First-principles data

Formula  Functional  Remark  Result
the Σ75 (7-51)[11-2] symmetric tilt grain boundary in fcc Rh  r2SCAN meta-GGA  -  radius of the largest interstitial hole, to the nearest nucleus 2.01 Å
the Σ3 (44-5)/(-2-27)[1-10] asymmetric tilt grain boundary in fcc Al  r2SCAN meta-GGA  -  radius of the largest interstitial hole, to the nearest nucleus 2.15 Å
Σ3 (22-1)/(001)[1-10] asymmetric tilt grain boundary in fluorite CoSi2  r2SCAN meta-GGA  may include another fault beside the boundary; a lower structure may exist  radius of the largest interstitial hole, to the nearest nucleus 2.31 Å
C11b MoSi₂ (7 5̄ 10)/(3 1̄ 22) 64° asymmetric grain boundary  r2SCAN meta-GGA  -  radius of the largest empty sphere, measured to the nearest nucleus 2.24 Å
Σ21 (4-21)[11-2] symmetric tilt grain boundary in fluorite NiSi2  r2SCAN meta-GGA  -  radius of the largest interstitial hole, to the nearest nucleus 2.34 Å
hcp-Ru symmetric tilt GB, GB plane (336̄5), tilt axis [11̄00]  r2SCAN meta-GGA  -  radius of the largest interstitial hole, to the nearest nucleus 2.12 Å
the Σ21 (111) twist grain boundary in diamond-cubic C  r2SCAN meta-GGA  -  radius of the largest interstitial hole, to the nearest nucleus 1.76 Å
Σ29 (520)[001] symmetric tilt grain boundary in diamond-cubic Si  r2SCAN meta-GGA  -  radius of the largest interstitial hole, to the nearest nucleus 2.58 Å